crystal & symmetry & theory & result \\
\hline
Ba2MgAg2 & P4/mbm & r2SCAN & Mg NQCC (absolute value) 2.13 MHz; frequency of the uppermost Mg NQR line 0.639 MHz; zz component of the Ag electric-field-gradient tensor in its principal axis system 7.49 ×10²¹ V/m²; Ag-site field-gradient asymmetry parameter 0.28 \\
C₁₂H₆N₁₈ORb₂ & C2/c, #15 & r2SCAN+rVV10 & O NQCC (absolute value) 8.57 MHz; frequency of the uppermost O NQR line 2.33 MHz \\
Pd₂Ni₂La₃Ge₄ & Immm, #71 & r2SCAN & Pd NQCC (absolute value) 283 MHz; frequency of the uppermost Pd NQR line 84.1 MHz \\
PdCo₂Ta & P4/mmm, #123 & r2SCAN & Co NQCC (absolute value) 5.75 MHz; frequency of the uppermost Co NQR line 1.18 MHz; zz component of the Pd electric-field-gradient tensor in its principal axis system -2.69 ×10²¹ V/m²; Pd-site field-gradient asymmetry parameter 0.00; Pd NQCC (absolute value) 42.9 MHz; frequency of the uppermost Pd NQR line 12.9 MHz \\
VK₂I₄Br₂ & C2/m, #12 & r2SCAN+U+rVV10 & V NQCC (absolute value) 5.63 MHz; frequency of the uppermost V NQR line 1.21 MHz; zz component of the I electric-field-gradient tensor in its principal axis system 36.0 ×10²¹ V/m²; I-site field-gradient asymmetry parameter 0.04; I NQCC (absolute value) 599 MHz; frequency of the uppermost I NQR line 180 MHz \\
AlCu₄La₂Ge₃ & P4̄m2, #115 & r2SCAN & Al NQCC (absolute value) 11.0 MHz; frequency of the uppermost Al NQR line 3.30 MHz \\
La₂SbP & R3̄m, #166 & r2SCAN+rVV10 & Sb NQCC (absolute value) 2.68 MHz; frequency of the uppermost Sb NQR line 0.803 MHz; zz component of the P electric-field-gradient tensor in its principal axis system -0.31 ×10²¹ V/m²; P-site field-gradient asymmetry parameter 0.00 \\
LaY2Cu & P4mm & r2SCAN & Cu NQCC (absolute value) 6.30 MHz; frequency of the uppermost Cu NQR line 3.15 MHz \\
Ti5BSb3 & P63/mcm & r2SCAN & Sb NQCC (absolute value) 210 MHz; frequency of the uppermost Sb NQR line 59.4 MHz \\
KNiAsF6 & P3 & r2SCAN+U & Ni NQCC (absolute value) 3.55 MHz; frequency of the uppermost Ni NQR line 1.77 MHz; zz component of the As electric-field-gradient tensor in its principal axis system -10.8 ×10²¹ V/m²; As-site field-gradient asymmetry parameter 0.00; As NQCC (absolute value) 81.1 MHz; frequency of the uppermost As NQR line 40.5 MHz \\
Cu₂LaSrSb₂ & P3̄m1, #164 & r2SCAN+rVV10 & La NQCC (absolute value) 3.39 MHz; frequency of the uppermost La NQR line 0.726 MHz; zz component of the Cu electric-field-gradient tensor in its principal axis system 5.19 ×10²¹ V/m²; Cu-site field-gradient asymmetry parameter 0.00; Cu NQCC (absolute value) 27.6 MHz; frequency of the uppermost Cu NQR line 13.8 MHz \\
Nb2VIr9 & P4/mmm & r2SCAN & V NQCC (absolute value) 0.190 MHz; frequency of the uppermost V NQR line 0.041 MHz \\